Simulation summary

| formula | space group | functional | result |
|---|---|---|---|
| AlTi2V2N3 | P63/mmc | r²SCAN | mean Bader basin volume V_Bader of Al 17.4 Å3; mean Bader basin volume V_Bader of Ti 7.5 Å3; mean Bader basin volume V_Bader of V 10.9 Å3; mean Bader basin volume V_Bader of N 10.6 Å3 |
| Fr4Ag3F10 | I4/mmm | r²SCAN | mean Bader basin volume V_Bader of Fr 36.1 Å3; mean Bader basin volume V_Bader of Ag 14.6 Å3; mean Bader basin volume V_Bader of F 14.2 Å3 |
| Sc8CSe4S3 | R-3m, rhombohedral | r²SCAN | mean Bader basin volume V_Bader of Sc 10.9 Å3; mean Bader basin volume V_Bader of C 19.8 Å3; mean Bader basin volume V_Bader of Se 28.5 Å3; mean Bader basin volume V_Bader of S 24.6 Å3 |
| Ho6Ni2Sn | Immm, orthorhombic | r²SCAN | mean Bader basin volume V_Bader of Ho 22.1 Å3; mean Bader basin volume V_Bader of Ni 24.5 Å3; mean Bader basin volume V_Bader of Sn 41.0 Å3 |
| lanarkite-type Pb2MoO5 | - | r²SCAN | mean Bader basin volume V_Bader of Pb 23.3 Å3; mean Bader basin volume V_Bader of Mo 11.3 Å3; mean Bader basin volume V_Bader of O 16.4 Å3 |
| Pr2GeO4(CN2) | P-1 | r²SCAN | mean Bader basin volume V_Bader of Pr 17.3 Å3; mean Bader basin volume V_Bader of Ge 8.2 Å3; mean Bader basin volume V_Bader of C 6.4 Å3; mean Bader basin volume V_Bader of O 14.7 Å3; mean Bader basin volume V_Bader of N 16.8 Å3 |
| Ra3CoTa2O9 | P-3m1, trigonal | r²SCAN+U | mean Bader basin volume V_Bader of Ra 23.7 Å3; mean Bader basin volume V_Bader of Co 9.7 Å3; mean Bader basin volume V_Bader of Ta 9.1 Å3; mean Bader basin volume V_Bader of O 12.8 Å3 |
| YPd9Sn2 | P4/mmm, tetragonal | r²SCAN | mean Bader basin volume V_Bader of Y 13.1 Å3; mean Bader basin volume V_Bader of Pd 17.0 Å3; mean Bader basin volume V_Bader of Sn 15.6 Å3 |